r²SCAN+rVV10 run on 1T-TaSe2 (P-3m1), +2% uniaxial strain along [1-100] finished: density of electronic states g(E) within roughly 0.2 eV on either side of the Fermi level = 0.542 states/eV per atom, avg. Fermi velocity vF = 5.083 10⁵ m/s, E(ε) − E(0) = 3.620 meV per atom, tension-positive uniaxial stress = 2.465 GPa
DFT (PBEsol) run on BePbN2 (I-42d, no. 122) (remark: without LO-TO splitting) finished: top zone-centre optical mode = 633 cm-1
DFT (PBEsol) run on HfV2SSe5 (P3m1) finished: density of electronic states g(E) within roughly 0.2 eV on either side of the Fermi level = 0.417 states/eV per atom, spin polarization near EF = 66.67 %, maximum local spin moment = 1.484 μ_B
DFT (r2SCAN) run on MoWS6 (P4/n, no. 85) (remark: doubtful: it relaxed to a cell whose proportions differ from the given one's by over 8%) finished: mean atomic volume = 25 Å3/atom